Simulation summary

Calculations on Mo2Ta2Nb3 (R-3m) with DFT-LDA (remark: doubtful: it includes the strain energy of another functional's geometry) yield an E_form of -0.08 eV per atom. With EV93, we obtain for Ag4Pb2Se3S3 (Cm) (1 + 1 superlattice) a mean density of states in a window of roughly ±0.4 eV centred on EF of 0.418 states/eV per atom. Calculations on ordered Ba0.5Sr0.5Mg3Ag2 (Pmmm) (SL with (m, n) = (1, 1)) with HSE06 hybrid DFT yield a computed band gap of 0.00 eV. Calculations on Pb2MgCaP4 (I-4) (SL with (m, n) = (3, 3)) with r2SCAN meta-GGA yield an E_form of -0.26 eV per atom. With rev-vdW-DF2, we obtain for ordered HfSnSSe2.5Te0.5 (P3m1) (SL with (m, n) = (4, 4)) a mean density of states in a window of roughly ±0.4 eV centred on EF of 0.182 states/eV per atom. With HSE06 hybrid DFT, we obtain for RuNiNb2 (P4/mmm) (SL with (m, n) = (1, 1)) a mean density of states in a window of roughly ±0.4 eV centred on EF of 0.693 states/eV per atom. With r2SCAN meta-GGA, we obtain for Cu2AlGaTe4 (Pc) (2 + 2 superlattice) an electron effective mass m* of 0.12 mₑ. Calculations on TiRhNi4 (F-43m) with r2SCAN meta-GGA yield a ν_VRH of 0.295, a longitudinal acoustic velocity (polycrystalline average) of 6.417 km s⁻¹, a vt (polycrystal) of 3.459 km s⁻¹ and a Debye temperature from elastic constants of 505.4 K. With DFT-LDA, we obtain for WNi4CoFe2 (P4/mmm) (SL with (m, n) = (1, 1)) (remark: doubtful: it includes the strain energy of another functional's geometry) an E_form of -0.05 eV per atom. Calculations on ZnCoSc (Imma) with r2SCAN meta-GGA yield a mean density of states in a window of roughly ±0.4 eV centred on EF of 0.801 states/eV per atom. Calculations on MgP2 (I4122) with r2SCAN meta-GGA yield an elastic modulus C33 of 108.0 GPa, an elastic modulus C44 of 33.41 GPa and a ν_VRH of 0.286. Calculations on Ir2Ti (C2/m) with MACE-MPA-0 (machine-learned potential) yield an E_form of -0.72 eV per atom.